First-principles data

When Ca3CmTi4O12 (#6) is calculated with HSE06 hybrid DFT, the computed bandgap energy is 0.0 eV.
When C10H13NO5Rh (P-1) is calculated with r²SCAN+rVV10 shifted to the HSE06 gap, the refractive index n (λ → ∞) is 1.79, the high-frequency dielectric constant is 3.19, the n(589 nm) is 1.83, the double refraction at long wavelengths is 0.338, the birefringence at a wavelength of 589 nm is 0.395 and the V_d is 22.
When La2CoRuSi2 (lanthanum cobalt ruthenium silicide) (#115) is calculated with r2SCAN meta-GGA, the shear modulus of elasticity is 41.7 GPa, the Young's modulus E is 102 GPa, the Poisson coefficient is 0.22, the crystallographic density D_x is 6.59 g/cm^3, the K is 49.1 GPa and the universal anisotropic index is 2.6.
When Y2Pt4Zn5 intermetallic (#69) is calculated with r2SCAN meta-GGA, the average Y Bader charge is 1.83 e, the average Pt Bader charge is -1.21 e and the average Zn Bader charge is 0.23 e.
When Cs3ScO3 (cesium scandium oxide) (#14) is calculated with r²SCAN+rVV10, the average QTAIM atomic volume of Cs is 33.9 Å3, the average QTAIM atomic volume of Sc is 10.2 Å3 and the average QTAIM atomic volume of O is 19.2 Å3.
We ran r²SCAN+U on CuMg30TiO32 (P4/mmm) and found that its V_zz(Cu) is 4.29 ×10²¹ V/m², its EFG asymmetry parameter η at the Cu site is 0.00, its magnitude of e²qQ/h at the Cu site is 22.8 MHz, its highest zero-field quadrupole resonance frequency of the Cu nuclei is 11.4 MHz, its V_zz(Ti) is 1.35 ×10²¹ V/m² and its EFG asymmetry parameter η at the Ti site is 0.00.
When Mg2SnO4 (magnesium tin oxide) (#91) is calculated with r2SCAN meta-GGA, the ratio of bulk to shear moduli (K/G) is 1.96, the longitudinal sound velocity is 7.20 km/s, the shear sound velocity is 3.97 km/s, the average sound velocity is 4.43 km/s, the Debye temperature T_D is 583 K and the minimum lattice contribution to the thermal conductivity is 1.7 W/m·K. Experiment gives Mg2SnO4 (spinel, Fd-3m) a longitudinal speed of sound of 6.83 km/s (polycrystal) and a transverse speed of sound of 3.91 km/s (polycrystal).
We ran r2SCAN meta-GGA on Ti3GaC (titanium gallium carbide) (#10) and found that its enthalpy of formation is -0.6 eV/atom.
When Rb2CeCoO4 (rubidium cerium cobalt oxide) (#82) is calculated with HSE06 hybrid DFT, the computed smallest direct band-gap energy E_g,dir is 2.81 eV.
We ran r2SCAN meta-GGA on Cs2CuF4 (cesium copper fluoride) (#64) and found that its total magnetic moment per atom is 0.1 μ_B/atom.
We ran r2SCAN meta-GGA on YTaSi (yttrium tantalum silicide) (#129) and found that its N(E_F) is 0.33 per eV per atom.
When CaPd2Ga3 intermetallic (#191) is calculated with r2SCAN meta-GGA, the real part of the dielectric constant at a wavelength of 633 nm is -10 and the imaginary part of the dielectric constant at a wavelength of 633 nm is 12.
We ran r2SCAN meta-GGA on Ba6Ag2N (barium silver nitride) (#14) and found that its mean atomic volume is 41 Å^3/atom.
When MnSb (manganese antimonide) (#51) is calculated with r2SCAN meta-GGA (remark: metallic, and in good metals electrons carry most of the heat), the ratio of bulk to shear moduli (K/G) is 1.62, the longitudinal sound velocity is 3.47 km/s, the shear sound velocity is 2.02 km/s, the average sound velocity is 2.24 km/s, the Debye temperature T_D is 238 K and the minimum lattice contribution to the thermal conductivity is 0.53 W/m·K.
When Mg14GaSi (magnesium gallium silicide) (#38) is calculated with r2SCAN meta-GGA, the interband ε_2 at 3 eV is 4.3 and the interband ε_2 at 5 eV is 0.86.
We ran r²SCAN+U on AcNiTcO6 (P312) and found that its mean local plus induced spin moment per Ni atom is 2 Bohr magnetons.
When RbKPbF6 (rubidium potassium lead fluoride) (#163) is calculated with r2SCAN meta-GGA, the mean atomic volume is 21 Å^3/atom.
When V2MoNi intermetallic (#123) is calculated with r2SCAN meta-GGA, the V magnetic moment is 0.72 Bohr magnetons, the Mo magnetic moment is -0.36 Bohr magnetons and the Ni magnetic moment is 0.52 Bohr magnetons.
We ran r2SCAN meta-GGA on Ra2BiCmO6 (#12) and found that its Bi 6s PDOS per atom integrated over occupied states is 1.0, its band center ε_6s − E_VBM of occupied Bi states is -9.43 eV, its Bi 6p PDOS per atom integrated over occupied states is 1.2, its band center ε_6p − E_VBM of occupied Bi states is -4.80 eV, its per-atom curium 6d orbital population (occupied states) is 1.4 and its centre of the filled Cm 6d band with respect to the valence band maximum is -3.54 eV.
When Mg6ZnGa5 (Cmmm) is calculated with r2SCAN meta-GGA, the K_0 is 56 GPa.
We ran r²SCAN+rVV10 on Ba2BiTe4 (barium bismuth telluride) (#12) and found that its interband ε_2 at 3 eV is 7.0 and its interband ε_2 at 5 eV is 7.2.
When CsTlUBr6 (cesium thallium uranium bromide) (#163) is calculated with r²SCAN+U, the U 5f PDOS per atom integrated over occupied states is 2.8, the band center ε_5f − E_VBM of occupied U states is -0.76 eV, the Br 4p PDOS per atom integrated over occupied states is 5.4 and the band center ε_4p − E_VBM of occupied Br states is -1.82 eV.
We ran r2SCAN meta-GGA on Ca2Ni2In (Cmmm) and found that its abs. cross section per particle volume (small sphere in water, 400–700 nm) is 21 μm²/μm³ and its abs. cross section per particle volume (small sphere in water, 700–1350 nm) is 6.8 μm²/μm³.
We ran r2SCAN meta-GGA on Hf2PdCu3 (P4mm) and found that its K_0 is 155 GPa.